Computed values

r2SCAN meta-GGA run on Ir [Fm-3m, no. 225], cleavage along a (111) plane doped with Ga at Ir sites, 3.91 Ga per nm² or 1 per 4 primitive cells of the plane, neutral cell, cut between atomic planes 2.22 Å apart finished: decohesion energy for complete rigid separation = 4.837 J m-2